[DFT (r2SCAN)] calcite CaCO3 (R-3c): total magnetic moment per atom = 0.00 Bohr magnetons per atom
[DFT (r2SCAN)] NaLa2H2S2 (#166): total magnetic moment per atom = 0.11 Bohr magnetons per atom
[r²SCAN+rVV10] RhPdAs (#62): total magnetic moment per atom = 0.00 Bohr magnetons per atom
[DFT (r2SCAN)] ErOsSi (#189) (remark: 4f moments left out): total magnetic moment per atom = 0.00 Bohr magnetons per atom
[HSE06+D3] InOBr (Pmmn): total magnetic moment per atom = 0.00 Bohr magnetons per atom
[r²SCAN+rVV10] B2SeS (#10): total magnetic moment per atom = 0.00 Bohr magnetons per atom
[DFT (r2SCAN)] Ba2MgGe2 (P4/mbm): total magnetic moment per atom = 0.08 Bohr magnetons per atom
[DFT (r2SCAN)] Y3Cu4Ge4 (Immm): total magnetic moment per atom = 0.00 Bohr magnetons per atom
[DFT (LDA)] Ti6Sn5 (#194): total magnetic moment per atom = 0.00 Bohr magnetons per atom
[DFT (r2SCAN)] La2Ni5C3 (#127): total magnetic moment per atom = 0.00 Bohr magnetons per atom
[DFT (LDA)] Ba3AlSnF5 (#166): total magnetic moment per atom = 0.00 Bohr magnetons per atom
[DFT (r2SCAN)] AcCuSi (P63/mmc): total magnetic moment per atom = 0.00 Bohr magnetons per atom
[DFT-PBEsol] NaLuO2 (P-3m1): total magnetic moment per atom = 0.00 Bohr magnetons per atom
[DFT-PBEsol] PrNiAs2 (#131) (remark: 4f moments left out): total magnetic moment per atom = 0.00 Bohr magnetons per atom
[DFT (r2SCAN)] WOs2 (#11): total magnetic moment per atom = 0.00 Bohr magnetons per atom
[DFT-PBEsol] Tm2Ni4InAl (#25) (remark: 4f moments left out): total magnetic moment per atom = 0.00 Bohr magnetons per atom
[DFT (r2SCAN)] Sn2TeO7 (#20): total magnetic moment per atom = 0.00 Bohr magnetons per atom
[r²SCAN+rVV10] KPdGe (C2/m): total magnetic moment per atom = 0.00 Bohr magnetons per atom
[r²SCAN+rVV10] Na3Sm2Er3Cl18 (#6) (remark: 4f moments left out): total magnetic moment per atom = 0.00 Bohr magnetons per atom
[r²SCAN+rVV10] InAs4O6I (#191): total magnetic moment per atom = 0.00 Bohr magnetons per atom
[r²SCAN+rVV10] BiCuO2 (#11): total magnetic moment per atom = 0.00 Bohr magnetons per atom
[vdW-DF-cx] Al2SnSe4 (#5): total magnetic moment per atom = 0.00 Bohr magnetons per atom
[DFT-PBE] NaPa2As3 (#164): total magnetic moment per atom = 0.00 Bohr magnetons per atom
[DFT (r2SCAN)] CeNi2Ge2 (#139): total magnetic moment per atom = 0.00 Bohr magnetons per atom
[DFT (r2SCAN)] Li7AlTa2O10 (C2): total magnetic moment per atom = 0.00 Bohr magnetons per atom
[r²SCAN+D4] As2Se (Cmcm): total magnetic moment per atom = 0.00 Bohr magnetons per atom
[DFT (r2SCAN)] BiBO3 (P21/c): total magnetic moment per atom = 0.00 Bohr magnetons per atom
[r²SCAN+rVV10] scandium aluminate (ScAlO3) (#160): total magnetic moment per atom = 0.00 Bohr magnetons per atom
[DFT (r2SCAN)] NiInGe (#166): total magnetic moment per atom = 0.00 Bohr magnetons per atom
[r²SCAN+rVV10] KLaSiS4 (#4): total magnetic moment per atom = 0.00 Bohr magnetons per atom
[DFT-PBE] La3Ni4 (#166): total magnetic moment per atom = 0.00 Bohr magnetons per atom
[DFT (r2SCAN)] MgRhIrSi2 (#129): total magnetic moment per atom = 0.00 Bohr magnetons per atom